A C atom (in C8H24N4Ta; bonded to 3 H and N; one of 8 alike) of the adsorbed product of the step Ta(NMe2)5 → Ta(NMe2)4* + NMe2* on bare monoclinic HfO2(-111) (coverage 0.76 per nm²) was studied in HSE06 ΔSCF on r2SCAN+rVV10 geometries (remark: not checked against measurements; the product may have lower forms), where its ΔBE(C 1s) referenced to C with 3 H neighbors and one N neighbor in gaseous Ta(NMe2)5 equals 0.27 eV.

A C atom (bonded to 3 H and C; 2.3 Å above the adsorbate-free surface's top heavy atom) of intact adsorbed AlEt3 on clean m-ZrO$_2$($\bar{1}$11) (coverage 0.75 per nm²) was studied in r2SCAN ΔSCF on r2SCAN+rVV10 geometries (remark: not checked against measurements), where its C 1s BE shift from gas-phase Et3Al (reference atom: C bonded to 3 H and C) equals -1.14 eV, its ΔE$_{IS}$(C 1s) vs. C bonded to 3 H and C in gaseous AlEt3 equals 0.01 eV and its ΔBE_final(C 1s) vs. C bonded to 3 H and C in gas-phase TEAL equals -1.15 eV.